First-principles data

the Co-Cu compound CoCu₃ (Cmmm, no. 65) (+3% isotropic strain within the (001) plane) was studied in AM05, where its largest spin moment on one atom equals 1.534 μB. KFeTe2 (C2/c) was studied in HSE06, where its largest spin moment on one atom equals 3.450 μB. Within HSE06, ε-LiV₂O₅ is found to have a largest spin moment on one atom of 0.615 μB. Within r2SCAN, Zn₂CrP₂O₉ (C2, no. 5) is found to have a largest spin moment on one atom of 2.110 μB.